PBE0-D3(BJ) on r²SCAN+rVV10 geometries run on Al₂O₃ (amorphous), one Ar atom, energetically preferred site in one glass model, centered 2.37 Å from the nearest atom of the unperturbed network, closest approach Ar–Al at 2.71 Å (remark: not checked against measurements; a learned potential made the glass) finished: incorporation energy relative to the isolated gas species (negative if bound) = 0.77 eV
r2SCAN run on amorphous In-Ga-Zn oxide (In:Ga:Zn = 5:1:6), O atom (bonded to 3 In and 1 Zn; 2.56 Å from the defect) at an O vacancy holding two H (charge 0; as two H on metals; the missing O was bonded to 1 In, 1 Ga and 1 Zn; nearest metals Zn at 1.9 Å, Ga at 1.9 Å, In at 2.3 Å, Zn at 3.4 Å and Zn at 3.5 Å) (remark: such values missed their lab check; a learned potential made the glass) finished: nuclear quadrupole coupling constant C_Q of ¹⁷O = -2.60 MHz, asymmetry ηQ of the quadrupole coupling tensor = 0.27